| Crystal | Symmetry | Theory | ρ(300 K) [uOhm cm] |
|---|---|---|---|
| L21 AlPd2Sc | - | DFT (r2SCAN) | 19.7 |
| cubic CdInRh2 | #225 | DFT (PBEsol) | 3.6 |